{"compound": "HCN adsorbed on the Ru(0001) surface precovered with 7.9 × 10^14 F atoms/cm²", "system": "slab cell with a surface area of 1.02 nm²", "method": "r2SCAN+rVV10//rev-vdW-DF2", "remark": "the same calculation in rev-vdW-DF2 missed its lab check on clean surfaces", "chemisorption or physisorption energy (negative if bound) [eV]": -1.49, "change in adsorbate binding energy from the clean surface (positive = weakened, negative = strengthened) [eV]": 0.81}
{"compound": "Zn(C2H5)(hfac) species adsorbed on a (111)-oriented copper surface", "system": "hfac: hexafluoroacetylacetonate", "method": "rev-vdW-DF2", "remark": "this method missed its lab check", "chemisorption or physisorption energy (negative if bound) [eV]": -1.12, "formation energy referenced to solid Zn and gas-phase CH4, H2O, HF and H2 [eV]": 10.15}
{"compound": "phenol adsorbed on amorphous SiO2 with 4.1 OH per nm²", "system": "non-dissociative adsorption, θ = 0.69 nm⁻²", "method": "rev-vdW-DF2//r2SCAN+rVV10", "remark": "the same calculation in r2SCAN+rVV10 missed its lab check; one small patch, and a learned potential made the glass; the surface is metastable, as it has a lower form", "E_slab+ads − E_slab − E_ads,free [eV]": -1.05}
{"compound": "Cl(ads) on Mo(321)", "method": "r2SCAN+rVV10//rev-vdW-DF2", "remark": "the same calculation in rev-vdW-DF2 missed its lab check", "chemisorption or physisorption energy (negative if bound) [eV]": -4.90, "ΔE_form (ref. HCl(g) and H2(g)) [eV]": -2.63}
{"compound": "atomic H adsorbed on Si(110), with one H on each top Si atom", "system": "coverage 0.80 per nm²", "method": "rev-vdW-DF2//r2SCAN+rVV10", "remark": "not checked against measurements; at best metastable, as a reacted form is lower in r2SCAN+rVV10; a bond of the surface opens", "E_slab+ads − E_slab − E_ads,free [eV]": -1.05, "E(adsorbate/surface) − E(surface) − ½E(H2) [eV]": 1.38}
{"compound": "Cl adsorbed on the clean a-Al2O3 surface", "system": "θ = 0.90 nm⁻²", "method": "RPBE-D3//r2SCAN+rVV10", "remark": "not checked against measurements; one small patch, and a learned potential made the glass", "E_slab+ads − E_slab − E_ads,free [eV]": -1.66, "E(adsorbate/surface) − E(surface) − ½E(Cl2) [eV]": -0.37}
{"compound": "ZrCl4 adsorbed on amorphous HfO2 with 6.7 F per nm²", "system": "coverage 0.84 per nm², intact", "method": "ωB97M-V//r2SCAN+rVV10", "remark": "not checked against measurements; one small patch, and a learned potential made the glass; the surface is metastable, as it has a lower form; a bond of the surface opens", "E_slab+ads − E_slab − E_ads,free [eV]": -2.38}
{"compound": "SiH3N(C(CH3)(NCH(CH3)2))(CH(CH3)2) adsorbed on Co/Si-terminated CoSi(100)", "method": "RPBE//rev-vdW-DF2", "remark": "the same calculation in rev-vdW-DF2 missed its lab check; some starts fell apart, so it may be short-lived", "chemisorption or physisorption energy (negative if bound) [eV]": -0.24, "formation energy with CH4(g), NH3(g), SiH4(g) and H2(g) as reference species [eV]": 8.07}
{"compound": "CH2F2 on β-Si3N4(0001) with surface coverages of 6.0 NH2/nm² and 6.0 NH/nm²", "system": "non-dissociative adsorption, θ = 0.67 nm⁻²", "method": "HSE06-D3//r2SCAN+rVV10", "remark": "not checked against measurements", "E_slab+ads − E_slab − E_ads,free [eV]": -0.33}